* reactant complex of the gas-phase protolysis Ni(tmeda)Cl2 + CH3OH → Ni(tmeda)(CH3O)Cl + HCl, triplet; tmeda: tetramethylethylenediamine: ωB97X-D3(BJ) H-Cl distance (bond that the reaction forms) 2.25 Å, H-Cl Mayer bond order (bond that the reaction forms) 0.10
* the transition state of the gas-phase protolysis WCl5 + HI → WCl4I + HCl, doublet path: ωB97X-D3(BJ) H-Cl distance (forming bond) 1.68 Å, H-Cl Mayer bond order (forming bond) 0.33